Q: What does r²SCAN+rVV10 give for monoclinic CsGeI$_2$Br in #8?
A: The Ge–Br nearest-neighbor distance is 2.50 Å, the Ge–I nearest-neighbor distance is 2.80 Å and the Cs–I nearest-neighbor distance is 4.05 Å.

Task: estimate the r²SCAN+rVV10 result for DyEr2In3Te6 in C2/m.
Answer: Er–Te nearest-neighbor distance 3.05 Å, Dy–Te nearest-neighbor distance 3.07 Å and In–Te nearest-neighbor distance 3.36 Å

Task: estimate the r²SCAN result for hexagonal Ti$_6$FeP$_2$ in #189.
Answer: Ti–Fe nearest-neighbor distance 2.38 Å and Ti–P nearest-neighbor distance 2.59 Å

Task: estimate the r²SCAN result for monoclinic Pt$_2$Sb in #12.
Answer: Pt–Sb nearest-neighbor distance 2.64 Å

Task: estimate the r²SCAN result for tetragonal RhAu$_2$Zn$_5$ in #139.
Answer: Rh–Zn nearest-neighbor distance 2.64 Å, Zn–Zn nearest-neighbor distance 2.64 Å and Au–Zn nearest-neighbor distance 2.67 Å

Task: estimate the r²SCAN+U result for tetragonal Sr$_2$VMoO$_6$ in #123.
Answer: V–O nearest-neighbor distance 1.86 Å, Mo–O nearest-neighbor distance 1.97 Å and Sr–O nearest-neighbor distance 2.67 Å

Task: estimate the r²SCAN result for monoclinic Bi$_2$ZnO$_4$ in #12.
Answer: Zn–O nearest-neighbor distance 1.99 Å and Bi–O nearest-neighbor distance 2.14 Å

Task: estimate the r²SCAN result for tetragonal Sc$_5$NiZn$_4$ in #123.
Answer: Sc–Ni nearest-neighbor distance 2.77 Å and Sc–Zn nearest-neighbor distance 2.87 Å

Q: What does r²SCAN give for tetragonal Mn$_{12}$Ge$_4$N$_3$ in #83?
A: The Mn–N nearest-neighbor distance is 2.00 Å and the Mn–Ge nearest-neighbor distance is 2.65 Å.

Task: estimate the r²SCAN result for cubic SrCdTl$_2$ in #225.
Answer: Cd–Tl nearest-neighbor distance 3.33 Å and Sr–Tl nearest-neighbor distance 3.33 Å

Task: estimate the r²SCAN result for monoclinic Cu$_2$AgZn$_2$Ga$_2$ in #12.
Answer: Cu–Zn nearest-neighbor distance 2.53 Å, Cu–Ga nearest-neighbor distance 2.56 Å and Ag–Ga nearest-neighbor distance 2.71 Å

Task: estimate the r²SCAN+rVV10 result for CsTl5Bi2 in Immm.
Answer: Tl–Bi nearest-neighbor distance 3.21 Å, Tl–Tl nearest-neighbor distance 3.45 Å and Cs–Bi nearest-neighbor distance 4.09 Å

Task: estimate the r²SCAN+U result for monoclinic CaCr$_3$(P$_2$O$_7$)$_2$ in #14.
Answer: P–O nearest-neighbor distance 1.51 Å, Cr–O nearest-neighbor distance 2.03 Å and Ca–O nearest-neighbor distance 2.34 Å

Task: estimate the r²SCAN result for CaFe6Al6 in Immm.
Answer: Fe–Fe nearest-neighbor distance 2.49 Å, Fe–Al nearest-neighbor distance 2.53 Å and Ca–Al nearest-neighbor distance 2.87 Å

Q: What does r²SCAN give for olivine-type NaLuSiO$_4$?
A: The Si–O nearest-neighbor distance is 1.61 Å, the Lu–O nearest-neighbor distance is 2.16 Å and the Na–O nearest-neighbor distance is 2.36 Å.

Q: What does r²SCAN give for tetragonal RhPt$_4$Zn$_5$ in #123?
A: The Rh–Zn nearest-neighbor distance is 2.59 Å and the Pt–Zn nearest-neighbor distance is 2.62 Å.

Q: What does r²SCAN+rVV10 give for tetragonal K$_3$Ag$_2$Cl$_7$ in #139?
A: The Ag–Cl nearest-neighbor distance is 2.51 Å and the K–Cl nearest-neighbor distance is 3.06 Å.

Q: What does r²SCAN give for trigonal Zr$_4$In$_2$CP in #164?
A: The Zr–C nearest-neighbor distance is 2.34 Å, the Zr–P nearest-neighbor distance is 2.51 Å and the Zr–In nearest-neighbor distance is 3.16 Å.

Q: What does r²SCAN give for trigonal SnNb$_6$S$_8$ in #147?
A: The Nb–S nearest-neighbor distance is 2.47 Å and the Sn–S nearest-neighbor distance is 3.17 Å.

Q: What does r²SCAN give for cubic Ce$_6$Mg$_{23}$P in #225?
A: The Ce–P nearest-neighbor distance is 2.91 Å and the Mg–Mg nearest-neighbor distance is 2.97 Å.

Q: What does r²SCAN+rVV10 give for triclinic Rb$_2$VTe$_2$S in #2?
A: The V–S nearest-neighbor distance is 2.22 Å, the V–Te nearest-neighbor distance is 2.49 Å and the Rb–S nearest-neighbor distance is 3.39 Å.

Q: What does r²SCAN give for tetragonal LuFe$_4$Ge$_2$ in #136?
A: The Fe–Ge nearest-neighbor distance is 2.42 Å and the Lu–Ge nearest-neighbor distance is 2.92 Å.

Task: estimate the r²SCAN result for monoclinic HfZr$_4$N in #15.
Answer: Zr–N nearest-neighbor distance 2.25 Å and Hf–Zr nearest-neighbor distance 3.19 Å

Q: What does r²SCAN+rVV10 give for monoclinic Ca$_4$SiBr$_4$ in #12?
A: The Ca–Si nearest-neighbor distance is 2.81 Å and the Ca–Br nearest-neighbor distance is 2.97 Å.

Q: What does r²SCAN give for tetragonal Ba$_2$CoCuN in #123?
A: The Co–N nearest-neighbor distance is 1.78 Å, the Ba–N nearest-neighbor distance is 2.86 Å and the Ba–Cu nearest-neighbor distance is 3.37 Å.

Q: What does r²SCAN give for orthorhombic MgHf$_5$Zn$_6$ in #71?
A: The Hf–Zn nearest-neighbor distance is 2.79 Å and the Mg–Zn nearest-neighbor distance is 2.79 Å.

Q: What does r²SCAN+rVV10 give for orthorhombic Li$_2$TlPuCl$_8$ in #65?
A: The Tl–Cl nearest-neighbor distance is 2.51 Å, the Li–Cl nearest-neighbor distance is 2.54 Å and the Pu–Cl nearest-neighbor distance is 2.64 Å.

Task: estimate the r²SCAN+rVV10 result for triclinic Na$_2$B$_2$O$_4$(OH)$_4$·6H$_2$O in #2.
Answer: H–O nearest-neighbor distance 0.97 Å, B–O nearest-neighbor distance 1.43 Å, O–O nearest-neighbor distance 1.47 Å and Na–O nearest-neighbor distance 2.30 Å

Q: What does r²SCAN give for tetragonal Y$_2$Ni$_3$RhAs$_4$ in #115?
A: The Ni–As nearest-neighbor distance is 2.30 Å, the Rh–As nearest-neighbor distance is 2.45 Å and the Y–As nearest-neighbor distance is 3.12 Å.

Task: estimate the r²SCAN+U result for monoclinic Na$_4$CoO$_3$ in #9.
Answer: Co–O nearest-neighbor distance 1.82 Å and Na–O nearest-neighbor distance 2.21 Å

Task: estimate the r²SCAN result for FeGa2Se2S2 in C2.
Answer: Ga–S nearest-neighbor distance 2.30 Å, Fe–S nearest-neighbor distance 2.33 Å and Ga–Se nearest-neighbor distance 2.40 Å

Q: What does r²SCAN give for Ba3HfTa4O15 in Pc?
A: The Ta–O nearest-neighbor distance is 1.89 Å, the Hf–O nearest-neighbor distance is 2.02 Å and the Ba–O nearest-neighbor distance is 2.70 Å.